DFT results

crystal  case  functional  remark  result
t-HfO₂:Gd (P42/nmc) with 6.25% Gd on the cation sublattice and 1.56% charge-compensating V_O on the O sublattice  coherent with the (111) plane of the polar phase at +3% biaxial strain, in its own most stable orientation, one SQS supercell (Hf₃₀Gd₂O₆₃)  r²SCAN+rVV10  the tetragonal cell is distorted, and is tetragonal only on average  mean qB(Gd) 2.22 e; mean qB(Hf) 2.73 e; mean qB(O) -1.37 e
Hf₀.₅Zr₀.₅O₂ (polar orthorhombic, No. 29) doped with Gd and Ta on 6.25% and 6.25% of the cation sites respectively  cell and ions relaxed to zero stress, single Hf₁₄Zr₁₄Gd₂Ta₂O₆₄ SQS cell  r²SCAN+rVV10  -  mean qB(Gd) 2.21 e; mean qB(Hf) 2.73 e; mean qB(Zr) 2.69 e; mean qB(Ta) 3.04 e; mean qB(O) -1.35 e